{"formula": "francium platinum selenide (FrPt2Se3)", "sg": "R-3m", "xc": "r2SCAN+SOC", "energy separation of the spin-split valence bands [meV]": 0.00, "valence-band spin-splitting strength αv [eV Å]": 0.00, "conduction band spin-splitting energy [meV]": 0.00, "CB spin-splitting coefficient α [eV Å]": 0.00}
{"formula": "Ti-Ag-Zn-In compound TiAgZnIn", "sg": "P4mm", "xc": "r²SCAN", "worst-axis resistivity scaling figure of merit ρ0 × λ [×10⁻¹⁶ Ω m²]": 33.7}